Calculated properties

[DFT (PBEsol)] Ba3Fe3Si2TaO14 in P321, neutral Si vacancy, 46-atom cell (remark: not the ground state): total spin magnetic moment of the cell = 28 μB, maximum site-projected spin moment = 3.698 μB
[r2SCAN meta-GGA] tetragonal dimagnesium titanate, molybdenum incorporated on the titanium sublattice, site fraction 1/4: total spin magnetic moment of the cell = 1.996 μB, maximum site-projected spin moment = 1.616 μB
[DFT (PBEsol)] rhombohedral Mg4Zn3O7 in R3, silver incorporated on the zinc sublattice, site fraction 1/6: total spin magnetic moment of the cell = 0.999 μB, maximum site-projected spin moment = 0.382 μB
[DFT (PBEsol)] MgAl4O7 in C2/c, neutral Al interstitial, 48-atom cell: total spin magnetic moment of the cell = 1 μB, maximum site-projected spin moment = 0.092 μB
[DFT-LDA] cubic Cd4Al6O12S in I-43m, neutral antisite cadmium on the aluminum sublattice, periodic cell with 46 atoms: total spin magnetic moment of the cell = 0.999 μB, maximum site-projected spin moment = 0.134 μB
[r2SCAN meta-GGA] triclinic Ag3MnP2O8 in P-1, neutral vacancy on the silver sublattice (5-fold site), periodic cell with 42 atoms: total spin magnetic moment of the cell = 11 μB, maximum site-projected spin moment = 3.478 μB
[LAK] triclinic Ta3NbO10 in P1, neutral vacancy on the tantalum sublattice (site 1 of 3), periodic cell with 28 atoms: total spin magnetic moment of the cell = 1 μB, maximum site-projected spin moment = 0.419 μB
[HSE06 hybrid DFT] hexagonal diamond elemental silicon, fluorine substitutional, site fraction 1/36 (remark: doubtful): total spin magnetic moment of the cell = 0.251 μB, maximum site-projected spin moment = 0.025 μB
[vdW-DF-cx] magnesium monoxide, gallium incorporated on the magnesium sublattice, with 3.7% gallium (remark: doubtful): total spin magnetic moment of the cell = 0.926 μB, maximum site-projected spin moment = 0.313 μB
[MS0] MnGaGe in P4/nmm, Ag substituting for Mn, 1 in 8 (remark: doubtful): total spin magnetic moment of the cell = 22.38 μB
[DFT (PBEsol)] Hg3Zn5FeSe9 in P31m, middle pair (remark: doubtful: the moment doesn't fit the electron count, so bands are partly filled on this k-mesh): total spin magnetic moment of the cell = 8.222 μB, maximum site-projected spin moment = 3.237 μB
[r2SCAN+rVV10] epsilon-indium(II) selenide, gold incorporated on the selenium sublattice (site 1 of 2), site fraction 1/16 (remark: doubtful: the moment doesn't fit the electron count, so bands are partly filled on this k-mesh): total spin magnetic moment of the cell = 0.778 μB, maximum site-projected spin moment = 0.087 μB
[DFT (PBEsol)] BaInCrF6 in P3m1, neutral Cr vacancy, 54-atom cell (remark: doubtful: the moment doesn't fit the electron count, so bands are partly filled on this k-mesh): total spin magnetic moment of the cell = 12.23 μB, maximum site-projected spin moment = 2.454 μB
[vdW-DF-cx] orthorhombic CuRhSnSe4 in Imma, cadmium incorporated on the rhodium sublattice, site fraction 1/4 (remark: doubtful): total spin magnetic moment of the cell = 0.000 μB, maximum site-projected spin moment = 0.000 μB
[SCAN+rVV10] scheelite scandium orthovanadate, tellurium incorporated on the vanadium sublattice, site fraction 1/4: total spin magnetic moment of the cell = 1 μB, maximum site-projected spin moment = 0.490 μB
[DFT (PBEsol)] Ba3Mn2WO9 in P-3m1, neutral O vacancy (next to 1 Mn and 1 W), 30-atom cell (remark: doubtful: the moment doesn't fit the electron count, so bands are partly filled on this k-mesh): total spin magnetic moment of the cell = 15.19 μB, maximum site-projected spin moment = 3.467 μB